Computed values

* CH3C(C)CO adsorbed on Ru(0001): optB88-vdW//rev-vdW-DF2 (remark: the same calculation in rev-vdW-DF2 missed its lab check) energy of formation from CH4(g), H2O(g) and H2(g) 3.48 eV
* NH2NH adsorbed on NH-precovered Rh(211) with 9.4 NH per nm², lateral cell area: 1.07 nm²: RPBE//rev-vdW-DF2 (remark: the same calculation in rev-vdW-DF2 missed its lab check on clean surfaces) E_form using NH3 gas and H2 gas as references 2.27 eV, ΔE_ads relative to the clean surface (positive = weaker adsorption) 0.97 eV
* interstitial chlorine in amorphous indium gallium zinc oxide (In:Ga:Zn = 5:1:3), at a site where it rests at charge -1 as a chloride ion, with Cl bonded to Zn at 2.25 Å, In at 2.64 Å, Zn at 2.66 Å, Fermi level at the conduction band minimum, against ½Cl2: HSE06 (remark: a learned potential made the glass; not checked against measurements; one site in one model) formation energy in charge state -1 0.23 eV
* BH(ads) on F-precovered Mo(110) with an F areal density of 10.7 × 10^14 cm⁻², lateral cell area: 1.12 nm²: RPBE//rev-vdW-DF2 (remark: the same calculation in rev-vdW-DF2 missed its lab check on clean surfaces; the layer rearranges into a higher form than its reference, and a lower one may exist; the layer has a lower arrangement that the search missed) E_form using BH3 gas and H2 gas as references -1.08 eV, ΔE_ads relative to the clean surface (positive = weaker adsorption) 0.27 eV
* CHCHCHCHCH/θ-CuAl2(001) (Al-terminated): RPBE//rev-vdW-DF2 (remark: the same calculation in rev-vdW-DF2 missed its lab check) E_form using CH4 gas and H2 gas as references 6.56 eV
* Cl on O's site in amorphous Ga2O3, at an O site originally bonded to Ga at 1.81 Å, Ga at 1.89 Å, Ga at 1.90 Å, Fermi level at the conduction band minimum, against ½Cl2 and ½O2: HSE06 (remark: a learned potential made the glass; not checked against measurements; one site in one model; the ion has left its site, so it's more like an interstitial near a neutral vacancy) formation energy in charge state -1 2.82 eV
* N occupying the oxygen site in underdense a-InGaZnO4 (ρ = 4.75 g cm⁻³), O site originally coordinated by Ga (1.84 Å) and two In (2.04, 2.11 Å), E_F at the CBM, referenced to ½N2 and ½O2: r2SCAN (remark: a learned potential made the glass; not checked against measurements, and a related check on crystals missed; a single hole may be bound too weakly; one site in one model) formation energy in charge state 0 4.71 eV
* an O vacancy near the interface of HfO2 on Si(001), 0.3 Å into the amorphous HfO2 from interface 1, the upper (001) face of Si against HfO2, at a site bonded to 1 Hf + 2 Si, Fermi level at the VBM of Si, against O2 molecules: HISS (remark: one site in one model; not checked against measurements) defect formation energy in charge state +1 5.46 eV
* substitutional N at the O site in a-InGaZnO with In:Ga:Zn = 2:1:1, host O site (original neighbors: Ga 1.84 Å, Zn 1.86 Å, In 2.14 Å), Fermi level: CBM, references: 1/2 N2, 1/2 O2: HSE06 (remark: a learned potential made the glass; not checked against measurements, and a related check on crystals missed; a single hole may be bound too weakly; one site in one model) formation energy in charge state 0 4.59 eV
* N_O defect in a-In-Ga-O (In/Ga = 1/1), O site originally coordinated by Ga (1.83 Å) and two In (2.11, 2.16 Å), E_F at the CBM, referenced to ½N2 and ½O2: HSE06 (remark: a learned potential made the glass; not checked against measurements, and a related check on crystals missed; a single hole may be bound too weakly; one site in one model) formation energy in charge state 0 4.59 eV
* adsorbed CH3NCH on the Al-terminated γ-TiAl(110) surface: r2SCAN+rVV10//rev-vdW-DF2 (remark: the same calculation in rev-vdW-DF2 missed its lab check; the slab's lower magnetic state isn't used) energy of formation from CH4(g), NH3(g) and H2(g) 2.02 eV
* CH3C(CH)OH adsorbed on Al/Co-terminated CoAl(110): RPBE//rev-vdW-DF2 (remark: the same calculation in rev-vdW-DF2 missed its lab check) energy of formation from CH4(g), H2O(g) and H2(g) 3.61 eV